Within LDA, cadmium tin arsenide (CdSnAs2) (space group P-4m2, tetragonal) is found to have a ΔE (vs. I-42d phase) of 22.18 meV/atom, a modulus of rigidity (Hill average) of 24.11 GPa, an E_Hill of 63.58 GPa, a ν_H of 0.319, an isotropic aggregate V_P of 3.945 km s⁻¹ and a S-wave velocity of the polycrystalline material of 2.036 km s⁻¹. When CdSnAs2 (I-42d) is measured, the Young's modulus is 75 GPa and the transverse speed of sound is 2.06 km/s.
Within r2SCAN, LiAgF2 (space group Pmn2_1, orthorhombic) (remark: doubtful: it includes the strain energy of another functional's geometry) is found to have a ΔE (vs. I-42d phase) of -11.57 meV/atom.
Within MACE-MPA-0+D3(BJ) (machine-learned potential), tin disulfide (SnS2) (space group Fd-3m, cubic) is found to have a ΔE (vs. I-42d phase) of -125.9 meV/atom.